Calculated properties

rhombohedral Ta5Mo2 in R-3m, #166 by EAM (force field) → C44 72.27 GPa, VRH Poisson's ratio 0.329
tetragonal AgZnVO4 in I-4, #82 by PET-OMat-S (machine-learned potential) → C44 20.01 GPa, VRH Poisson's ratio 0.371, aggregate compressional wave velocity VP 4.238 km s⁻¹, polycrystalline transverse sound velocity 1.921 km s⁻¹, Debye temperature ΘD from the average sound velocity 255.8 K